Calculated properties

r2SCAN+rVV10 run on alpha-PbO2-type titanium(IV) oxide(1 1 0), 10.5-Å-thick slab finished: electron affinity χ = 4.58 eV; vs expt.: TiO2 (phase not stated): electron affinity = 4.8 eV (single crystal, (110) face, derived from measured work function minus bulk Fermi level depth, UPS and conductivity)
HSE12s+SOC run on TaRuRhGe in I-4m2 finished: D(E) averaged from about 0.2 eV below to about 0.2 eV above E_F = 0.101 states/eV per atom
HSE06 run on HgZn3S3Te in R3m, neutral S vacancy (site 1 of 3), 32-atom cell finished: calculated occupied-unoccupied gap = 0.000 eV
PBEsol run on Au₄Cu₄In(1 0 0) in I4/m, #87, 8.0-Å-thick slab finished: surface formation energy = 1.12 J/m²
PBEsol run on Ba₅Mg₄Ga, (110) film, film thickness ~9 Å, {110}-oriented with respect to the parent cubic axes finished: D(E) averaged from about 0.2 eV below to about 0.2 eV above E_F = 1.099 states/eV per atom
r2SCAN run on Mg5CdY8Ag2 in I4/mmm finished: average volume per atom = 26.4 Å³ per atom
r2SCAN+D3(BJ)-ATM run on InAl₄P₅ in I-4m2, #119, substitutional germanium impurity at the indium site, 1 out of 5 (remark: doubtful: it includes the strain energy of another functional's geometry) finished: substitution energy E_sub = 1.56 eV
SCAN+rVV10 run on CaAu2SiS4 in I222 finished: calculated energy gap = 1.39 eV
AM05 run on cubic NaO₃Cl, substitutional strontium impurity at the sodium site, 1 out of 8 (remark: doubtful: it includes the strain energy of another functional's geometry) finished: substitution energy E_sub = 0.50 eV
r2SCAN+D4 run on chlorothiodithiazyl chloride in P2₁, #4 finished: reciprocal of the direction-averaged inverse hole effective mass = 1.964 m₀
BEEF-vdW run on NbMo2Se6, neutral Se vacancy (next to 3 Mo) in a sheet, 27-atom cell finished: calculated width of the largest electronic gap close to E_F = 0.517 eV, calculated occupied-unoccupied gap = 0.000 eV
r2SCAN+SOC run on CsAgCl₃ in I4/mmm, #139, neutral antisite silver on the chlorine sublattice (5-fold site), 40 atoms per supercell finished: D(E) averaged from about 0.4 eV below to about 0.4 eV above E_F = 0.247 states/eV per atom
HSE06 run on yttrium zirconate in C2/m, #12 finished: average volume per atom = 16.3 Å³ per atom
r2SCAN run on high-pressure cubic palladium difluoride finished: D(E) averaged from about 0.4 eV below to about 0.4 eV above E_F = 0.735 states/eV per atom
r2SCAN+rVV10 run on Ta₂Nb₃CN₄ in P-6m2, #187 finished: D(E) averaged from about 0.4 eV below to about 0.4 eV above E_F = 0.301 states/eV per atom
r2SCAN run on dialuminum tritelluride in Cc, #9, substitutional mercury impurity at the aluminum site (site 2 of 2), 1 out of 24 finished: cell length a = 7.341 Å, b-axis lattice constant = 12.89 Å, length of lattice vector c = 7.254 Å, average bond length at the dopant site (4 nearest neighbors) = 2.841 Å, volume change per atom = 0.204 %
PBEsol run on Rb2KAt3 in P-3m1, (11-20) surface, 7.8 Å film finished: valence band maximum below the vacuum level = 4.92 eV
HSE06+D3(BJ) run on NbMoS₂Se₂ in C2/m, #12 (remark: doubtful: it includes the strain energy of another functional's geometry) finished: ΔH_f = -0.98 eV/atom
r2SCAN run on L12 Fe₃Ge, substitutional ruthenium impurity at the germanium site, 1 out of 8 finished: D(E) averaged from about 0.4 eV below to about 0.4 eV above E_F = 0.576 states/eV per atom, spin polarization around the Fermi energy = -20.13 %, largest local spin magnetic moment μ_spin = 2.752 μB
HSE06 run on Sc₂VC₂(0 1 0) in C2/c, #15, 4.8-Å-thick slab finished: E_vac − E_F = 3.07 eV
r2SCAN+D3(BJ) run on Cu2BrCl3 in Pm finished: largest local spin magnetic moment μ_spin = 0.548 μB
r2SCAN run on HfIr₅Al₄(1 1 0) in P4/mmm, #123, 4.2-Å-thick slab finished: D(E) averaged from about 0.2 eV below to about 0.2 eV above E_F = 0.599 states/eV per atom
HSE06 run on Sc₇Rh₂Se₂, (010) film, approximately 14 Å thick, indexed in the ordered unit cell, with Ru on the outermost Rh sites finished: calculated energy gap = 0.00 eV
PBEsol run on Zr₂PdNiCu₂In₂ in P-4m2, #115 finished: cell length a = 4.483 Å, length of lattice vector c = 6.419 Å